First-principles data

## Ga7BN8 [Pm]
r²SCAN results
average first-shell bond length around the N site: 1.864 angstrom